DFT results

| formula | symmetry | system | functional | remark | result |
|---|---|---|---|---|---|
| Ag2PtF6 | R-3 | (0001) surface, ending in 3 F over Ag, from the bulk band edges | HSE06 | - | ionization potential 8.75 eV |
| Ca6GeO8 | Fm-3m | (100) surface plane, top layer Ca2GeO4, then O, from the bulk band edges | r²SCAN | - | CBM depth below vacuum 1.75 eV |
| LaAs2 | Cc | Te_As, 4a (0.2, 0.38, 0.1) | HSE06 | further charges may be stable | (+/0) defect level above the top of the valence band 1.04 eV; (+/0) defect level below the bottom of the conduction band 0.01 eV |
| Cu2ZnGeSe2S2 | Pmn21 | Ge vacancy, in the growth that favours it most | r2SCAN with HSE06 band edges | - | E_f(q = +2, E_F = E_VBM) 2.80 eV; E_f(q = -3, E_F = E_VBM) 6.30 eV; E_f(q = -4, E_F = E_VBM) 8.34 eV |